DFT results

We ran r2SCAN-D4//ωB97X-D3(BJ) on the gas-phase dissociative ionization e⁻ + Al(iBu)Cl2 → AlCl2⁺ + iBu + 2 e⁻ (remark: not checked against measurements) and found that its thermodynamic threshold (T = 0 K) is 11.07 eV.
We ran ωB97M-V//ωB97X-D3(BJ) on the gas-phase dissociative electron attachment e⁻ + Hf(OMe)3(SMe) → Hf(OMe)2(SMe)⁻ + OCH3 (remark: not checked against measurements) and found that its thermodynamic threshold (T = 0 K) is 4.74 eV.
When the gas-phase dissociative ionization e⁻ + GaMe(NH2)2 → Ga(NH2)2⁺ + CH3 + 2 e⁻ is calculated with B2GP-PLYP-D3(BJ)//ωB97X-D3(BJ) (remark: not checked against measurements), the thermodynamic threshold (T = 0 K) is 9.91 eV.
When electron-impact cracking of TiF2(OH)2 gas to TiF2(OH)⁺ + OH + 2e⁻ is calculated with PBE0-D3(BJ)//ωB97X-D3(BJ) (remark: not checked against measurements), the thermodynamic threshold (T = 0 K) is 13.03 eV.
When the gas-phase dissociative electron attachment e⁻ + AlMe2(CH2SiMe3) → AlMe2⁻ + CH2SiMe3 is calculated with B2GP-PLYP-D3(BJ)//ωB97X-D3(BJ) (remark: not checked against measurements), the thermodynamic threshold (T = 0 K) is 2.75 eV.
When the gas-phase ionizing electron–SnOBr2 collision yielding Br + SnOBr⁺ + 2e with the ion in a rearranged structure is calculated with CCSD(T)//ωB97X-D3(BJ) (remark: not checked against measurements), the thermodynamic threshold (T = 0 K) is 10.66 eV.
We ran ωB97M-V//ωB97X-D3(BJ) on the gas-phase dissociative electron attachment e⁻ + Ta(iPr)F4 → Ta(iPr)F3 + F⁻ (remark: not checked against measurements) and found that its thermodynamic threshold (T = 0 K) is 2.70 eV.
When the reaction Co(O)H(g) + e⁻ → CoO⁻(g) + H(g) is calculated with PBE0-D3(BJ)//ωB97X-D3(BJ) (remark: not checked against measurements; a ground state's spin is unsure), the thermodynamic threshold (T = 0 K) is 0.90 eV.
We ran r2SCAN-D4//ωB97X-D3(BJ) on the gas-phase ion-pair formation e⁻ + In(Me-amd) → In⁺ + Me-amd⁻ + e⁻ (Me-amd: N,N'-dimethylacetamidinato) (remark: not checked against measurements) and found that its thermodynamic threshold (T = 0 K) is 7.46 eV.
We ran PBE0-D3(BJ)//ωB97X-D3(BJ) on the gas-phase dissociative electron attachment e⁻ + TeH(OSiMe3) → TeH⁻ + OSiMe3 (remark: not checked against measurements) and found that its thermodynamic threshold (T = 0 K) is 0.55 eV.
When the gas-phase dissociative ionization e⁻ + C5Me5 → C10H14⁺ (SMILES C=C1C(C)=C(C)C(C)=C1C) + H + 2 e⁻ (parent molecule: pentamethylcyclopentadienyl radical) is calculated with CCSD(T)//ωB97X-D3(BJ) (remark: not checked against measurements), the thermodynamic threshold (T = 0 K) is 9.38 eV.
When electron-impact ion-pair formation from gas-phase AlH(NH2) yielding AlH⁺ and NH2⁻ is calculated with PBE0-D3(BJ)//ωB97X-D3(BJ) (remark: not checked against measurements), the thermodynamic threshold (T = 0 K) is 10.71 eV.
We ran PBE0-D3(BJ)//ωB97X-D3(BJ) on the gas-phase dissociative electron attachment e⁻ + HfCp2Cl → HfCpCl + Cp⁻ (remark: not checked against measurements; a ground state's spin is unsure) and found that its thermodynamic threshold (T = 0 K) is 2.81 eV.
We ran r2SCAN-D4//ωB97X-D3(BJ) on the gas-phase dissociative ionization e⁻ + Ga(CF3)3 → Ga(CF3)2⁺ + CF3 + 2 e⁻ (remark: not checked against measurements) and found that its thermodynamic threshold (T = 0 K) is 10.63 eV.
When the gas-phase dissociative electron attachment e⁻ + PdCl → Pd + Cl⁻ is calculated with r2SCAN-D4//ωB97X-D3(BJ) (remark: not checked against measurements), the thermodynamic threshold (T = 0 K) is -0.34 eV.
When electron-impact ion-pair formation from gas-phase SnF(OH)2 yielding SnF(OH)⁺ and OH⁻ is calculated with CCSD(T)//ωB97X-D3(BJ) (remark: not checked against measurements), the thermodynamic threshold (T = 0 K) is 10.20 eV.
When O-atom loss on electron ionization of gaseous NbO(NH2)2 (products: Nb(NH2)2⁺ + O + 2 e⁻) is calculated with ωB97M-V//ωB97X-D3(BJ) (remark: not checked against measurements), the thermodynamic threshold (T = 0 K) is 14.06 eV.
When the gas-phase DEA reaction ZrCl4 + e⁻ → ZrCl3 + Cl⁻ is calculated with PBE0-D3(BJ)//ωB97X-D3(BJ) (remark: not checked against measurements), the thermodynamic threshold (T = 0 K) is 1.34 eV.
When the gas-phase dissociative electron attachment e⁻ + SnCl3(NiPr2) → SnCl3⁻ + NiPr2 is calculated with r2SCAN-D4//ωB97X-D3(BJ) (remark: not checked against measurements), the thermodynamic threshold (T = 0 K) is -1.78 eV.
We ran r2SCAN-D4//ωB97X-D3(BJ) on Cl⁻ formation via the gas-phase ion-pair process IrCl + e → Cl⁻ + Ir⁺ + e (remark: not checked against measurements; a ground state's spin is unsure) and found that its thermodynamic threshold (T = 0 K) is 8.98 eV.
When the gas-phase ion-pair formation e⁻ + ZnMe(nPr) → Zn(nPr)⁺ + CH3⁻ + e⁻ is calculated with B2GP-PLYP-D3(BJ)//ωB97X-D3(BJ) (remark: not checked against measurements), the thermodynamic threshold (T = 0 K) is 9.84 eV.
We ran B2GP-PLYP-D3(BJ)//ωB97X-D3(BJ) on the gas-phase ion-pair formation e⁻ + GeMe2(NH2)2 → GeMe(NH2)2⁺ + CH3⁻ + e⁻ (remark: not checked against measurements) and found that its thermodynamic threshold (T = 0 K) is 9.17 eV.
When the gas-phase dissociative ionization e⁻ + SiMe3(dmp) → SiMe3 + dmp⁺ (rearranged) + 2 e⁻ (dmp: 3-dimethylaminopropyl) is calculated with r2SCAN-D4//ωB97X-D3(BJ) (remark: not checked against measurements), the thermodynamic threshold (T = 0 K) is 8.60 eV.
We ran ωB97M-V//ωB97X-D3(BJ) on H-atom loss on electron ionization of gaseous MoHF5 (products: MoF5⁺ + H + 2 e⁻) (remark: not checked against measurements) and found that its thermodynamic threshold (T = 0 K) is 11.29 eV.